La$_{3}$AuGa$_{3}$Ge$_{2}$(10-10) surface (P-62m), 12.6 Å thick film / N12 / work function φ 2.26 eV